When a (0 0 1)-oriented surface of monoclinic AgPt2 (P21/m, No. 11) (d_slab = 8.3 Å) is calculated with HISS+SOC (remark: doubtful: it includes the strain energy of another functional's geometry), the surface energy σ is 1.44 J/m². We ran rVV10 on monoclinic Se8SnTaZr2 (Pm, No. 6) (remark: without LO-TO splitting) and found that its highest optical phonon frequency at Γ is 235 1/cm. We ran HISS on a (11-20)-oriented surface of rhombohedral Al3In2P3Sb2 (R3m, No. 160) (d_slab = 4.2 Å) and found that its IP is 6.06 eV. When a neutral silicon vacancy defect (next to 1 Mo, 5 Si and 4 W) in orthorhombic ordered W0.8Mo0.2Si2 (Immm, No. 71) (pure-element reservoirs, 30-atom supercell) is calculated with DFT (r2SCAN), the formation energy E_f is 2.73 eV. We ran DFT (r2SCAN) on CaPdIn6 (P4/mmm) and found that its mean density of states in a window of roughly ±0.4 eV centred on E_F is 0.311 states/eV per atom. We ran r2SCAN+D3(BJ) on Li substituting for Sn (3-fold site) in Sn3O4 (P21/c) (8.33% Li) and found that its unit-cell parameter a is 7.821 Å, its b-axis lattice constant is 4.797 Å, its cell length c is 5.830 Å, its average nearest-neighbor distance at the 3-coordinate dopant site is 1.860 Å and its change in average atomic volume is -3.863 %. We ran DFT (r2SCAN) on a gallium dopant on a mercury site in orthorhombic ordered Cd0.75Hg0.25Te (Amm2, No. 38) (site fraction 1/4) and found that its unit-cell parameter a is 4.687 Å, its b-axis lattice constant is 9.255 Å, its cell length c is 13.00 Å, its average nearest-neighbor distance at the 4-coordinate dopant site is 2.739 Å and its change in average atomic volume is -0.201 %. When the (010) surface of OsTe2 (Pnnm) (12.8 Å film) is calculated with DFT (LDA) (remark: doubtful: the gap is so narrow that the bands may be crossed or inverted), the calculated min. direct gap is 0.269 eV.